Q: What does the Bethe-Salpeter equation for an X-ray absorption spectrum (on r2SCAN's bands) give for rhombohedral Ba5OS4 (R-3m, no. 166)?
A: The X-ray absorption cross section at the first maximum of the sulfur K edge from the Bethe–Salpeter equation is 0.20 Mb.